Computed values

| Formula | Symmetry | Method | B0 [GPa] |
|---|---|---|---|
| Y6In2GaP3 | #12 | DFT (r2SCAN) | 66 |
| tetraarsenic triselenide | #166 | vdW-DF3-opt1 | 51 |
| ordered In0.6Ga0.4As0.8P0.2 | #8 | MACE-MPA-0 (machine-learned potential) | 58 |
| ordered NI0.5Br0.5Cl | #2 | HSE06+D3(BJ) | 6 |
| potassium metaarsenate | #148 | PET-OMat-S (machine-learned potential) | 71 |
| NaCaAsO4 | #82 | DFT-PBEsol | 38 |
| TaCu5 | P4/mmm | hybrid DFT (HSE06) | 140 |
| AlB3SbAs3 | #8 | PET-OMat-S (machine-learned potential) | 94 |
| ScMoSnN | #187 | DFT-PBEsol | 152 |
| PdNiCuGa | I-4m2 | DFT-PBEsol | 186 |
| 3R delafossite YCuO2 | - | DFT-PBEsol | 127 |
| PTaO4 | #38 | MACE-MPA-0+D3(BJ) (machine-learned potential) | 121 |
| ordered Cd0.75Hg0.25Se0.5Te0.5 | #156 | DFT-PBEsol | 46 |
| BaPtCdSn2 | Imm2 | MACE-MPA-0 (machine-learned potential) | 48 |
| Cd5MgS4Te2 | Pmm2 | DFT-PBEsol | 52 |
| Cs3RbAu4 | Pm-3m | DFT-PBEsol | 10 |